DFT results

rev-vdW-DF2 predicts that a sheet of WSe2 (two layers, turned 180°, Se over a hollow) has a bilayer binding energy of 0.303 J/m².

PBE+D3(BJ) predicts that a nanosheet of GaS (gallium(II) sulfide) (double layer, interlayer rotation 180°, S at the Ga top site) has an IP of 6.00 eV.